DFT results

Mg2AuSn (P4/mmm, tetragonal) / r²SCAN / lattice constant a 3.296 Å / lattice constant c 7.554 Å / density 7.371 g/cm³ / mean distance to the nearest neighbour 2.914 Å
Sr2Pt2Ga (C2/m) / r²SCAN / lattice constant a 7.205 Å / lattice constant b 9.538 Å / lattice constant c 4.299 Å / density 8.897 g/cm³ / mean distance to the nearest neighbour 2.821 Å / mean distance from Sr to its 15 nearest neighbours 3.474 Å
MgHfPtZn (F-43m) / r²SCAN / lattice constant a 6.463 Å / density 11.40 g/cm³ / mean distance to the nearest neighbour 2.799 Å / shortest distance from Hf to its first shell of neighbours 2.799 Å / longest distance from Hf to its first shell of neighbours 2.799 Å
Cr2Mn3Al (P4/mmm, tetragonal), external pressure of 5 GPa / r²SCAN / lattice constant a 2.792 Å / lattice constant c 8.471 Å / density 7.438 g/cm³ / mean distance to the nearest neighbour 2.383 Å / shortest distance from Al to its first shell of neighbours 2.513 Å / longest distance from Al to its first shell of neighbours 2.804 Å